PtNiCo₄W₂ (Cmmm, orthorhombic); MACE-MPA-0 (machine-learned potential); average volume per atom 12.4 A^3/atom
In₃RuBa (Pm3̄m, cubic), neutral Ru vacancy, 40-atom host supercell; HSE12s; density of states within about 0.4 eV of the Fermi energy 0.425 states/eV per atom
BaSr2In3 (P4/mmm); PBEsol; average volume per atom 33.5 A^3/atom
AgCu2PS4 (Pmn21), Sn substituting for Cu, 1 in 8; PBEsol (remark: doubtful); cell spin magnetic moment 0.001 μ_B; maximum spin magnetic moment on a single atom 0.000 μ_B
Al₃PtY₃Si₂ (P6̄2m, hexagonal), (101̄0)-oriented surface, film thickness 11.8 Å; LDA (remark: doubtful: it includes the strain energy of another functional's geometry); surface energy γ 1.43 J m-2
D022 Pd₃Ta, vanadium replacing Pd (site 1 of 2), 1 in every 27 substituted; PBEsol; density of states within about 0.4 eV of the Fermi energy 0.479 states/eV per atom; spin polarization ratio near the Fermi energy 4.08 %; cell spin magnetic moment 1.507 μ_B; maximum spin magnetic moment on a single atom 0.907 μ_B
Ga₂Mg (P6₃/mmc, hexagonal); r2SCAN; formation energy -0.15 eV/atom [observed: Ga2Mg (phase not stated): formation enthalpy -34.2 kJ/mol (referred to solid Mg and solid Ga)]
ordered Hf₀.₄Zr₀.₆S₁.₄Se₀.₆ (Cm, monoclinic), two-dimensional crystal, 2L; rVV10; E_vac − E_VBM 6.05 eV
CrSi₄P₄ (P1, triclinic); r2SCAN (remark: doubtful: the average over energy may be far from the value at the Fermi level itself, and can even change the other way); spin polarization ratio near the Fermi energy -93.90 %
Pd5CuSe8 (I-4m2), neutral Pd vacancy (4-fold site), 28-atom cell, from the pure elements; HSE06 (remark: doubtful: it includes the strain energy of another functional's geometry); formation energy 0.68 eV
HfY₂P₃ (I4/mmm, tetragonal); HSE06 (remark: doubtful: it includes the strain energy of another functional's geometry); formation energy -1.67 eV/atom
AlZn₄Pd₅ (P4/mmm, tetragonal), (110)-oriented surface, film thickness 6.6 Å; r2SCAN; calculated E_gap 0.00 eV
Ti3Ir2Pt (P4/mmm), (110) surface, 8.1 Å film; SOGGA; density of states within about 0.2 eV of the Fermi energy 1.072 states/eV per atom
ordered Cd₀.₈Zn₀.₂O (R3m, rhombohedral); PBEsol (remark: without LO-TO splitting); ω_max(Γ) 528 cm⁻¹
Heusler MnCo2Si (Fm-3m), Au substituting for Si, 25% Au; PBEsol+DMFT; highest long-lived on-site d-electron moment in the paramagnetic (PM) phase 3.428 μ_B; largest instantaneous d-shell magnetic moment 3.604 μ_B
Sn₂AuPtSr (P4/nmm, tetragonal), (100)-oriented surface, film thickness 9.4 Å; TASK; E_vac − E_F 3.62 eV
A15 Mo3Si (Pm-3n), Re substituting for Si, 1 in 8; PBEsol; energy of substitution 2.32 eV
NbZrHf₂N₄ (P4/mmm, tetragonal), neutral Nb vacancy, 32-atom host supercell; OFR2; density of states within about 0.4 eV of the Fermi energy 0.345 states/eV per atom
RbSb (P2₁2₁2₁, orthorhombic), (001)-oriented surface, film thickness 19.1 Å; optB86b-vdW; electron affinity (EA) 1.68 eV
Ag₂AuSr (R3m, rhombohedral); HSE06; density of states within about 0.2 eV of the Fermi energy 0.276 states/eV per atom; ⟨v_F⟩ 9.358 10⁵ m/s
NiBaSi, thin (001)-oriented layer, thickness ≈ 8 Å, indices referred to the ordered cell, Ga substituted for the outermost Si; PBEsol; E_vac − E_F 3.96 eV
In₃N₂P (Cmc2₁, orthorhombic), Mg replacing In (site 3 of 3), 1 in every 12 substituted; OFR2; density of states within about 0.4 eV of the Fermi energy 0.110 states/eV per atom
Tm, (001) film, about 8 Å thick, with Zr for the outermost Tm; PBEsol (remark: doubtful); total magnetic moment per atom 0.37 μ_B/atom
InNi₂La (P6₃/mmc, hexagonal), Sr replacing La, 1 in every 8 substituted; r2SCAN; density of states within about 0.4 eV of the Fermi energy 0.680 states/eV per atom
PdLi₂Br₆ (P3̄1m, trigonal); M05-2X; calculated widest DOS gap near the Fermi level E_F 4.738 eV; calculated gap between the highest occupied and lowest unoccupied levels 4.738 eV
ScHf4Rh5 (P4/mmm); r2SCAN; average volume per atom 17.1 A^3/atom
AgBa₂SbO₆ (I4/m, tetragonal); vdW-DF-cx (remark: doubtful); direction-averaged hole mass m_h (harmonic mean) 3.113 m₀
HgCd₂Te₃ (Cmc2₁, orthorhombic), (110)-oriented surface, film thickness 13.8 Å; rev-vdW-DF2 (remark: doubtful: it includes the strain energy of another functional's geometry); surface energy γ 0.24 J m-2
Zn₃YMg₃ (P6₃/m, hexagonal), (0001)-oriented surface, film thickness 11.4 Å; r2SCAN; surface energy γ 1.06 J m-2
Zr3Zn3N (Fd-3m); LDA; density of states within about 0.4 eV of the Fermi energy 0.668 states/eV per atom
ordered Cd₀.₂₅Zn₀.₇₅Te (R3m, rhombohedral), (112̄0)-oriented surface, film thickness 6.5 Å; HSE06; calculated lowest direct bandgap 2.515 eV
NiFe, (110) film, about 10 Å thick ({110} on the underlying cubic axes), with Mn for the outermost Fe; PBEsol; average nearest-neighbour interatomic distance 2.426 Å; thickness between the outermost atoms 8.870 Å; minimum distance d_min from a substitution site to any atom in the rest of the slab 2.488 Å